Simulation summary

According to HSE06 on r²SCAN geometries, an O atom (bonded to 1 Ga and 3 Zn; 3.46 Å from the defect) at interstitial H (charge -1; as a hydroxyl; nearest metals Ga at 2.5 Å, In at 2.8 Å, Zn at 3.1 Å, Ga at 3.2 Å and Zn at 5.4 Å) in low-density non-crystalline InGaZnO₄ (mass density 5.24 g/cm³) (remark: such values missed their lab check; a learned potential made the glass; it may ionize in a larger cell; metals trap two of the electrons, and in HSE06 such forms are almost never as stable as charge +1; includes a lasting rearrangement of the glass) has a ¹⁷O quadrupole coupling constant (C_Q) of 3.82 MHz.